Calculated properties

We ran transition-state theory on HSE06-D3(BJ)//r2SCAN+rVV10 with a ωB97M-V cluster correction on the reaction O-InEt2* + H2O → O-InEt(OH)* + C2H6 (co-reactant's ligand exchange; following O-H* + InEt3 → O-InEt2* + C2H6; the grafted In is bonded to one O and one OH of the surface) on (101)-oriented alpha-cristobalite SiO2 with a silanol number of 4.9 OH/nm2 (all single silanols) (1.63 nm² surface cell) (remark: r2SCAN+rVV10 missed its lab check on barriers) and found that its log10 of the rate constant of crossing the barrier in s⁻¹ (from the adsorbed state, 300 °C) is 1.8 and its log10 of the rate constant of crossing the barrier in s⁻¹ (from the adsorbed state, 400 °C) is 3.3.